HSE06 predicts that Zn2SnAs2I2 (P-4m2) has an assured hole Fermi surface complexity factor (HSE06) of 0.8, an assured hole DOS mass m_dh calculated with the HSE06 hybrid functional of 0.70 m₀, a HSE06 Fermi surface complexity factor for electrons of 0.9, a smallest principal electron effective mass (HSE06) of 0.19 m₀, a largest principal electron effective mass (HSE06) of 0.25 m₀ and a smallest HSE06 direct gap between the first and second conduction bands near the band edge of 0.35 eV.

HSE06 gives Zn4In2As3I5 (Amm2) an assured hole Fermi surface complexity factor (HSE06) of 2.5, an assured hole DOS mass m_dh calculated with the HSE06 hybrid functional of 1.13 m₀, a HSE06 Fermi surface complexity factor for electrons of 0.9, a smallest principal electron effective mass (HSE06) of 0.15 m₀, a largest principal electron effective mass (HSE06) of 0.22 m₀ and a smallest HSE06 direct gap between the first and second conduction bands near the band edge of 0.93 eV.

HSE06 predicts that TlErSe2 (R-3m) (remark: without spin-orbit coupling) has an assured hole Fermi surface complexity factor (HSE06) of 1.2, an assured hole DOS mass m_dh calculated with the HSE06 hybrid functional of 0.29 m₀, a HSE06 Fermi surface complexity factor for electrons of 5.3, a smallest principal electron effective mass (HSE06) of 0.59 m₀, a largest principal electron effective mass (HSE06) of 0.95 m₀ and a smallest HSE06 direct gap between the first and second conduction bands near the band edge of 0.10 eV.

HSE06 gives beta-PbF2 an assured hole Fermi surface complexity factor (HSE06) of 7.6, an assured hole DOS mass m_dh calculated with the HSE06 hybrid functional of 14.82 m₀, a HSE06 Fermi surface complexity factor for electrons of 4.4, a smallest principal electron effective mass (HSE06) of 0.80 m₀, a largest principal electron effective mass (HSE06) of 0.80 m₀ and an assured n-type complexity factor calculated with the HSE06 hybrid functional of 4.4.